Calculated properties

amorphous Si3N4 with 4.3 NH2 and 4.3 NH per nm², reaction [C2H2N3]* + HfCp(NMe2)3 → NMe2* + [C2H2N3]Hf(C5H5)(NMe2)2 (HfCp(NMe2)3 = (cyclopentadienyl)tris(dimethylamido)hafnium) at a full inhibitor layer of 1,2,4-triazole (bound by triazole + NH2* → C2H2N3* + NH3; 3.4 per nm²), 1.16 nm² cell, gas at 10 Pa / transition-state theory on HSE06-D3(BJ)//r2SCAN+rVV10 (remark: not checked against measurements; from a constrained structure, not a true saddle; its edge-sharing tetrahedra may be unusually reactive; one patch of a glass that a learned potential made; the slab has a lower form; with estimated vibrations) / log10 of the rate constant of the reaction from the adsorbed state in s⁻¹ (250 °C) 2.4
amorphous SiO2 with 4.1 OH/nm², reaction [C4H12NSi]* + Mo(C6H6)2 → [C4H12NSi]Mo(C6H6)* + C6H6 at a full inhibitor layer of bis(dimethylamino)dimethylsilane (bound by SiMe2(NMe2)2 + H* → SiC4H12N* + C2H7N; 2.1 per nm²), less one molecule per cell,, 1.45 nm² surface unit cell, gas-phase pressure of 10 Pa / transition-state theory on rev-vdW-DF2//r2SCAN+rVV10 (remark: not checked against measurements; from a constrained structure, not a true saddle; one patch of a glass that a learned potential made; the reference layer relaxed to a lower form; the slab has a lower form; with estimated vibrations) / log10 of the rate constant of the reaction from the adsorbed state in s⁻¹ (250 °C) -12.8
amorphous HfO2 with 6.7 OH/nm², reaction [C6H5N]H* + Hf(NEtMe)4 → [C6H5N]Hf(NEtMe)3* + HNEtMe (Hf(NEtMe)4 = tetrakis(ethylmethylamido)hafnium) at a full inhibitor layer of aniline (bound by aniline + OH* → C6H6N* + H2O; 4.2 per nm²), 1.19 nm² surface unit cell, gas-phase pressure of 10 Pa / transition-state theory on HSE06-D3(BJ)//r2SCAN+rVV10 (remark: not checked against measurements; a higher saddle may lie on the way; an unconfirmed saddle; crowded by its periodic images; one patch of a glass that a learned potential made; with estimated vibrations) / log10 of the rate constant of the reaction from the adsorbed state in s⁻¹ (250 °C) -14.8